DFT results

ωB97X-D3(BJ) gives the initial complex of RhF6 with Zn(C2H5)2 on the gas-phase ligand-exchange pathway to Rh(C2H5)F5 + Zn(C2H5)F (quartet state) a Rh–F distance (bond broken in the reaction) of 2.11 Å, a Rh–F Mayer BO (bond cleaved in the reaction) of 0.32, a Zn–C distance (bond broken in the reaction) of 2.31 Å, a Zn–C Mayer BO (bond cleaved in the reaction) of 0.43, a Rh-C bond distance (bond that forms during the reaction) of 4.44 Å and a Mayer bond order of the Rh–C bond formed in the reaction of 0.00.
ωB97X-D3(BJ) predicts that the gas-phase ligand exchange RhF6 + TiCl4 → RhClF5 + TiCl3F has a length of the reacting Rh–F bond in the first reactant of 1.81 Å, a Mayer bond order of the reacting Rh-F bond in the first reactant of 0.90, a first reactant's Hirshfeld charge on rhodium of 1.05 e, a length of the titanium–chlorine bond that reacts in the second reactant of 2.16 Å, a Mayer bond order of the reacting Ti-Cl bond in the second reactant of 1.20 and a Hirshfeld charge on Ti in the second reactant of 0.42 e.